| Formula | Space group | Functional | Result |
|---|---|---|---|
| BaBeSiO4 | P63 | r²SCAN+rVV10 | G 62 GPa; Young's modulus 158 GPa |
| OsCrO4 | I4_1md | r²SCAN+U | energy of the lowest non-ferromagnetic order relative to the ferromagnetic state -54 meV per magnetic atom |
| ScCu3O3 | P-1 | DFT (r2SCAN) | net magnetic moment μ 0.00 μ_B/atom |
| AlInSe2S | I4_1/amd | r²SCAN+rVV10 | ΔHf -0.86 eV per atom |